Computed values

Within PBEsol+D3(BJ), HgLi2S3SeSi [Cm] (Cm configuration, 50% heteroatomic pairs) (remark: doubtful: it includes the strain energy of another functional's geometry) is found to have a ΔE relative to the Cm ordered structure (67% unlike pairs) of 12.62 meV per atom. CdHgSe3TeZn2 [Cm] (Cm configuration, 50% heteroatomic pairs) was studied in SCAN0 (remark: doubtful: it includes the strain energy of another functional's geometry), where its ΔE relative to the Cm ordered structure (67% unlike pairs) equals 6.725 meV per atom. Ag2HgSeSiTe3 [Cm] (Cm configuration, 50% heteroatomic pairs) was studied in HSE (remark: doubtful: it includes the strain energy of another functional's geometry), where its ΔE relative to the Cm ordered structure (67% unlike pairs) equals 86.80 meV per atom. Within GGA-PBEsol, Cu2SSe3SiZn [P1] is found to have a ΔE relative to the Cm ordered structure (67% unlike pairs) of -5.316 meV per atom. Within HSE, Cd2SSeTe3Zn3 [Cm] (Cm configuration, 56% heteroatomic pairs) (remark: doubtful: it includes the strain energy of another functional's geometry) is found to have a ΔE relative to the Cm ordered structure (67% unlike pairs) of 0.346 meV per atom. As3CdIn2PSn [Cc] was studied in CAM-B3LYP (remark: doubtful: it includes the strain energy of another functional's geometry), where its ΔE relative to the Cm ordered structure (67% unlike pairs) equals 19.01 meV per atom. Cd3AlGa2Bi3Te3 [Cc] was studied in GGA-PBEsol, where its ΔE relative to the Cm ordered structure (67% unlike pairs) equals -0.268 meV per atom. FeNb2S6 [Cc] was studied in HISS (remark: doubtful: it includes the strain energy of another functional's geometry), where its ΔE relative to the Cm ordered structure (67% unlike pairs) equals -35.37 meV per atom. HgMgSe3TeZn2 [Cm] (Cm configuration, 50% heteroatomic pairs) was studied in GGA-PBEsol, where its ΔE relative to the Cm ordered structure (67% unlike pairs) equals -6.001 meV per atom. Within GGA-PBEsol, Ag2SSe3SiZn [P1] is found to have a ΔE relative to the Cm ordered structure (67% unlike pairs) of -31.22 meV per atom. Within PBEsol0, Ag2MgSe3SiTe [Cm] (Cm configuration, 50% heteroatomic pairs) (remark: doubtful: it includes the strain energy of another functional's geometry) is found to have a ΔE relative to the Cm ordered structure (67% unlike pairs) of 108.7 meV per atom. Within PET-OMat-S (machine-learned potential), HgLi2SSe3Si [Cm] (Cm configuration, 50% heteroatomic pairs) is found to have a ΔE relative to the Cm ordered structure (67% unlike pairs) of 5.226 meV per atom. Within PET-MAD-S 1.6 (machine-learned potential), Cu2HgSiSeTe3 [P1] is found to have a ΔE relative to the Cm ordered structure (67% unlike pairs) of 21.27 meV per atom. Within HISS+SOC, Ag2CdSnSTe3 [P1] (remark: doubtful: it includes the strain energy of another functional's geometry) is found to have a ΔE relative to the Cm ordered structure (67% unlike pairs) of -7.123 meV per atom. CuHg2GaSe3S [Cc] was studied in DFT-LDA (remark: doubtful: it includes the strain energy of another functional's geometry), where its ΔE relative to the Cm ordered structure (67% unlike pairs) equals -1.770 meV per atom. Within PBEsol+D3, Cs3PSeS2 [Cc] (remark: doubtful: it includes the strain energy of another functional's geometry) is found to have a ΔE relative to the Cm ordered structure (67% unlike pairs) of -0.984 meV per atom.